- WCl6 adsorbed on bare Si(100), with buckled dimers (p(2×2)), coverage 0.85 per nm², reacted: split into WCl3 (on Si) and 3 × Cl (on Si), 3 W-Cl bonds opened: rev-vdW-DF2//r²SCAN+rVV10 (remark: the same calculation in r2SCAN+rVV10 missed its lab check; other products may be lower) reactive adsorption energy relative to the gas-phase molecule (negative = exothermic) -4.79 eV
- Al(NEt2)3 adsorbed on α-cristobalite SiO2(101) with 4.9 single silanols per nm², coverage 0.61 per nm², reacted: AlC12H31N3 (with H from the surface, on O): RPBE-D3//r²SCAN+rVV10 (remark: the same calculation in r2SCAN+rVV10 missed its lab check; counts from the monomer, though the vapour can be largely dimers; other products may be lower) reactive adsorption energy relative to the gas-phase molecule (negative = exothermic) -3.04 eV